DFT results

gas-phase dissociation SnMe3(SiMe3) → SnMe2(SiMe3) + CH3 by ωB97M-V//ωB97X-D3(BJ) (remark: not checked against measurements) -> bond dissociation energy (BDE) at 0 K 2.89 eV
H_i in a-In-Ga-Zn-O (In:Ga:Zn = 2:3:1), 174-atom model no. 1, EF = E_CBM, chemical potential from ½H2 by HSE06 (relaxed in HSE06) (remark: a learned potential made the glass; the activation energy is too high, to judge by measurements) -> E_f + Em (lowest formation energy, long-range migration barrier), q = +1 0.57 eV
amorphous Ga-Zn oxide (Ga:Zn = 1:2), O atom (bonded to 1 Ga and 3 Zn; 2.58 Å from the defect) at an O vacancy holding one H (charge -1; as H on metal; the missing O was bonded to 4 Zn; nearest metals Zn at 1.6 Å, Zn at 1.8 Å, Zn at 1.9 Å, Zn at 2.1 Å and Zn at 2.9 Å) by LAK on r²SCAN geometries (remark: such values missed their lab check; a learned potential made the glass; it may ionize in a larger cell; metals trap two of the electrons, and in HSE06 such forms are almost never as stable as charge +1) -> ¹⁷O NMR quadrupolar coupling parameter C_Q -3.20 MHz
amorphous SiO2 with 4.1 Si-CH3 per nm², etch step (*O)2Si(CH3)2 + HF(g) + NH3(g) → (*O)2SiF(CH3) + CH4(g) + NH3(g) (HF replacing CH3, with NH3 as the proton's relay), at the Si that starts bonded to O at 1.64, O at 1.65, C at 1.84 and C at 1.85 Å, whose 1.84 Å bond breaks, 1.45 nm² cell by r²SCAN+rVV10 (remark: may include the release of crowding strain; one patch of a glass that a learned potential made; one site of one small amorphous model) -> Si–F distance of the newly created bond at the product geometry 1.60 Å
process e⁻ + FeH(CO)3 → FeH(CO)2⁻ + CO (DEA, gas phase) by B2GP-PLYP-D3(BJ)//ωB97X-D3(BJ) (remark: not checked against measurements; the double hybrid and the other functionals disagree) -> 0 K thermochemical limit for the reaction 0.89 eV
perovskite SrTiO3 with 1 Zn and 2 Nb both substituting for Ti per 4 formula units, most stable configuration found, fully relaxed cell, P1 symmetry by r²SCAN+rVV10 (remark: not checked against measurements) -> normalised weight w_O at the valence band edge 0.71, normalised weight w_Zn at the valence band edge 0.25, Ti-projected weight of the conduction band edge 0.52, Nb-projected weight of the conduction band edge 0.36, O-projected weight of the conduction band edge 0.10
In-Ga-O in the amorphous phase (In:Ga at. ratio 1:1), 11 O atoms (those within 4 Å of the defect) at an O vacancy (charge +2; the missing O was bonded to 2 In and 1 Ga; nearest metals Ga at 2.5 Å, In at 2.5 Å, In at 2.6 Å, Ga at 2.7 Å and In at 3.4 Å) by r²SCAN (remark: not checked against measurements; a learned potential made the glass; without the cell's charged background, about 0.2 eV higher per unit of positive charge) -> average defect-induced change in the initial-state O 1s binding energy of the same atoms 0.03 eV
amorphous In-Ga-Zn oxide (In:Ga:Zn = 2:2:1), Ga atom (bonded to 6 O; 2.42 Å from the defect) at interstitial H (charge -1; as a hydroxyl; nearest metals Ga at 2.4 Å, In at 2.4 Å, Zn at 2.5 Å, Zn at 2.7 Å and In at 3.1 Å) by r²SCAN (remark: not checked against measurements; a learned potential made the glass; metals trap two of the electrons, and in HSE06 such forms are almost never as stable as charge +1; includes a lasting rearrangement of the glass; without the cell's charged background, about 0.2 eV higher per unit of positive charge; with the core hole its sign may differ) -> Ga 1s XPS binding energy shift (initial-state approximation) referenced to the mean of all Ga sites in the defect-free film -0.30 eV, initial-state gallium 1s core-electron binding energy minus that of the same atom without the defect 0.02 eV
Br in place of one Ti atom 4.0 Å below the Al-terminated Al3Ti(110) surface, Br relaxes off the site by rev-vdW-DF2 (remark: a host atom moved far off its site) -> Br height above the topmost atoms of the clean surface -2.53 Å, distance of Br from the ideal lattice position 1.49 Å, minimum Br–Al interatomic distance 2.65 Å, minimum Br–Ti interatomic distance 2.91 Å, Br Bader charge -1.00 e, maximum host-atom displacement 1.23 Å
reaction IrCl(CO)3(g) + 1/4 Si2H6(g) → Ir(s) + 1/2 SiCl2(g) + 3 CO(g) + 3/4 H2(g) by ωB97M-V with measured sublimation enthalpies (remark: this method missed its lab check) -> enthalpy change of the reaction at 298 K 0.92 eV
N occupying the oxygen site in amorphous 1:1:4 In-Ga-Zn oxide, charge +1, as N bonded to an O, with O bonded to Zn at 1.99 Å, In at 2.24 Å, Zn at 2.27 Å, and N bonded to Ga at 1.88 Å, Ga at 1.94 Å, Zn at 1.94 Å by r²SCAN (remark: a learned potential made the glass) -> oxygen–nitrogen bond length 1.520 Å, highest defect-mode frequency in the harmonic, fixed-host approximation 830 cm^-1, AIM charge q(O) of that atom -0.88 e, AIM charge q(N) of that atom -0.97 e
CH3Cl adsorbed on Si-terminated C54-TiSi2(111) by rev-vdW-DF2 (remark: this method missed its lab check) -> ΔE_ads (negative for stable adsorption) -0.31 eV, formation energy (gas-phase references: CH4, HCl, H2) 0.54 eV
diamond cubic Si, substitutional platinum dopant, charge -1, spin 1/2, about C1 symmetry, nucleus: Si with 1 Pt at 2.34 Å and 3 Si at 2.34 to 2.38 Å, 2.34 Å from the atom with the most spin by HSE (remark: not the lowest state that a search found; the ground state is unsure; rough, as it's sensitive to the k-mesh; the isotropic part lacks core polarization) -> ²⁹Si a_iso -126 MHz, anisotropic ²⁹Si hyperfine constant b (A∥ = a + 2b) -18.9 MHz
water-solvated Si(OSiH3)2(NH2)-NHSiH3, starting structure, before any attack on the bond at the dash by ωB97M-V/SMD//B3LYP-D4 -> Wiberg bond index of the Si–N bond to the leaving group 0.78, partial charge on the central Si from IAO population analysis 1.84 e, q_IAO(leaving N) -1.20 e, HOMO level -9.885 eV, energy of the lowest unoccupied molecular orbital (which may be diffuse) 0.832 eV
reaction Mo(PhMe)2(g) + 3 H2(g) → Mo(s) + PhMe(g) + 7/2 C2H4(g) by CCSD(T) with measured sublimation enthalpies -> enthalpy change of the reaction at 298 K -0.18 eV
Ge(100) (2×1) reconstructed surface with every dimer atom capped by one H, reaction GeH4 → GeH3* + H*, slab cell with a surface area of 1.28 nm² by rev-vdW-DF2//r²SCAN+rVV10 (remark: not checked against measurements) -> energy of the adsorbed products relative to the separated reactants -0.23 eV
clean copper (111) surface, ordered monolayer of the thiol C8H18S (R-SH → RS* + ½ H2, R = octyl) by optB88-vdW on rev-vdW-DF2 geometries (remark: this kind of calculation missed its lab check; without the metal adatoms that real thiolates bind) -> most favourable monolayer density in terms of energy per molecule (of 3.64, 4.55 and 5.21) 3.64 molecules/nm²
clean C54-TiSi2(001) relative to a-SiO2 with a surface coverage of 4.1 OH nm⁻², initial uptake of bis(cyclopentadienyl)dimethylhafnium with no inhibitor, 10 Pa precursor partial pressure by transition-state theory on optB88-vdW//r²SCAN+rVV10 (no better than guessing on published processes) (remark: r2SCAN+rVV10 missed its lab check on sticking probabilities; first steps on ideal surfaces, not a film's selectivity; one patch of a glass that a learned potential made; the slab has a lower form; this approach missed its lab check on selectivity) -> log10 of the uptake rate on TiSi2(001) over that on SiO2 at 150 °C 0.0, log10 of the uptake rate on TiSi2(001) over that on SiO2 at 250 °C 0.0, log10 of the uptake rate on TiSi2(001) over that on SiO2 at 350 °C 0.0
polar orthorhombic (Pca21) ZrO2 with S on 3.12% of the anion sites, unstrained Zr32O62S2 supercell by LDA (remark: not checked against measurements) -> one third of the trace of the optical dielectric tensor 5.78
WZ Al0.67Sc0.33N(0001) between N-terminated WN(0001) plates with no voltage across them, 8-cation-layer monodomain film, minority cations ordered in zigzag chains, sharp interfaces, NiAs-structure WN electrodes strained to the film lattice by RPBE on r²SCAN+rVV10 geometries (remark: not checked against measurements; an electrode reconstructed; a band edge is near the Fermi level in r2SCAN+rVV10, so carriers may spill into the film) -> out-of-plane electric field in the film (negative when opposite to the polarization) 2.0 MV/cm
amorphous Ga-Zn oxide (Ga:Zn = 2:1), Ga atom (bonded to 4 O; 3.63 Å from the defect) at an O vacancy holding one H (charge -1; as H on metal; the missing O was bonded to 2 Ga and 1 Zn; nearest metals Ga at 1.4 Å, Zn at 1.5 Å, Ga at 2.1 Å, Zn at 3.1 Å and Ga at 3.3 Å) by r²SCAN (remark: such values missed their lab check; a learned potential made the glass; metals trap two of the electrons, and in HSE06 such forms are almost never as stable as charge +1; the sign means little, as η is near 1) -> quadrupole interaction constant C_Q of the ⁷¹Ga nucleus 18.8 MHz, ηQ 0.94
amorphous phase of InGaZnO4 (270 K/ps quench), Zn atom (neighbours O at 1.88, 1.93, 1.98 and 2.32 Å; nearest metal In at 2.80 Å; 4.78 Å from the defect) at an O vacancy holding one H (charge 0; as H on metal; the missing O was bonded to 2 In and 2 Zn; nearest metals Zn at 1.7 Å, Zn at 1.7 Å, In at 2.7 Å, Ga at 3.0 Å and In at 3.2 Å) by LAK on r²SCAN geometries (remark: not checked against measurements; a learned potential made the glass; the structure isn't a minimum in HSE06; it may ionize in a larger cell; the isotropic part lacks core polarization; this form is never the stable one in HSE06) -> a_iso(⁶⁷Zn) -5.4 MHz, ⁶⁷Zn hyperfine principal value (smallest in magnitude) 7.3 MHz, ⁶⁷Zn hyperfine principal value (intermediate in magnitude) -9.2 MHz, ⁶⁷Zn HFC tensor principal value of greatest magnitude -14.3 MHz
C6H6 adsorbed on Ru(0001), lateral cell area: 1.02 nm² by optB88-vdW//rev-vdW-DF2 (remark: not checked against measurements) -> average adsorption energy per adsorbate at a coverage of 1.0 nm⁻² (negative if bound) -2.20 eV, average adsorption energy per adsorbate at a coverage of 2.0 nm⁻² (negative if bound) -2.01 eV, average adsorption energy per adsorbate at a coverage of 2.9 nm⁻² (negative if bound) -1.63 eV
amorphous Al2O3 with 7.2 OH/nm², reaction O-H* + MoCl5 → O-MoCl4* + HCl at a full inhibitor layer of pyrrole (bound by pyrrole + OH* → C4H4N* + H2O; 2.7 per nm²), supercell area 1.11 nm², p_gas = 10 Pa by transition-state theory on optB88-vdW//r²SCAN+rVV10 (remark: not checked against measurements; from a constrained structure, not a true saddle; one patch of a glass that a learned potential made; the separated products may be too high; the slab has a lower form; the true top may be higher; with estimated vibrations) -> log10 of the net rate per site in s⁻¹ at 250 °C, for this reaction in the absence of competing ones 4.1, log10 of the net rate per site in s⁻¹ at 400 °C, for this reaction in the absence of competing ones 4.1, log10 of the net rate per site in s⁻¹ at 550 °C, for this reaction in the absence of competing ones 3.9
free pair of neutral fluorine and chromium atoms, in the lowest electronic state located by scalar-relativistic r²SCAN -> energy difference ΔE between the second-lowest and lowest electronic configurations found at a separation of 1.1 Å 0.37 eV, energy difference ΔE between the second-lowest and lowest electronic configurations found at a separation of 1.2 Å 0.70 eV
glassy Ga2O3, Ga atom (bonded to 5 O; 2.99 Å from the defect) at interstitial H (charge -1; as H on metal; nearest metals Ga at 1.6 Å, Ga at 1.9 Å, Ga at 2.8 Å, Ga at 2.9 Å and Ga at 2.9 Å) by HSE06 on r²SCAN geometries (remark: such values missed their lab check; a learned potential made the glass; usually not the lowest form at this charge; the sign means little, as η is near 1) -> quadrupole interaction constant C_Q of the ⁷¹Ga nucleus -19.9 MHz
gaseous HfF4(NCMe)⁺, doublet, rearranged, cation of: (acetonitrile)tetrafluorohafnium by ωB97X-D3(BJ) -> E_ZPE 1.529 eV
P21/c ZrO2 with 12.5% of the cations replaced by Ga, charge-balanced by O vacancies at 3.12% site concentration, +2% biaxial strain relative to the polar phase's (001) plane, lowest-energy orientation for this phase, one Zr28Ga4O62 SQS cell by r²SCAN (remark: not checked against measurements) -> shortest axis of the pseudocubic unit cell 5.108 Å, intermediate edge length of the pseudocubic cell 5.155 Å, maximum pseudocubic lattice parameter 5.389 Å
C (Fd-3m, no. 227), substitutional scandium dopant by HSE (remark: not checked against measurements) -> E_ZPL (electron capture, initial charge 0) 3.29 eV, E_rel (e⁻ capture at q = 0) 0.33 eV, mean energy of the phonons coupled to electron capture by a center of charge 0 82 meV, configuration-coordinate crossing-point barrier for electron capture by the 0 charge state 6.63 eV, vertical emission energy for radiative electron capture by the 0 state 2.96 eV, PL band width W(300 K) for electron capture by the 0 state 0.40 eV
Zr (P63/mmc, no. 194), Si_Zr at the (0001) I2 stacking fault by r²SCAN -> distance between silicon and its closest atom, for Si on the site nearest the fault plane 3.061 Å, Si nearest-neighbour distance far from the fault plane 3.059 Å, V_rel (far from the fault) -14.3 Å^3
charge-compensated Pb-doped tetragonal Hf0.5Zr0.5O2 (P42/nmc) with Pb on 9.38% of cation sites and vacancies on 4.69% of O sites, stress-free, Zr15Hf14Pb3O61 SQS supercell, one configuration by r²SCAN (remark: not checked against measurements; the tetragonal cell is distorted, and is tetragonal only on average) -> shortest axis of the pseudocubic unit cell 5.116 Å, intermediate edge length of the pseudocubic cell 5.159 Å, maximum pseudocubic lattice parameter 5.227 Å
beta-Si3N4, iron dopant on a silicon site, q = -1, S = 5/2, without phonon–carrier scattering, orientational average by HSE06 (partly with r²SCAN force constants) + T-matrix and Boltzmann transport (remark: the same calculation in r2SCAN missed its lab check on dopants that give free carriers; the defect's scattering is probably a little low; leaves out scattering by the defect's spin or reorientation; this method makes the pure crystal's conductivity far too high; a defect's relative effect may be much too large) -> defect concentration for a 10% reduction in lattice thermal conductivity at 300 K 5.2e+18 cm⁻³, defect concentration for a 50% reduction in lattice thermal conductivity at 300 K 8e+19 cm⁻³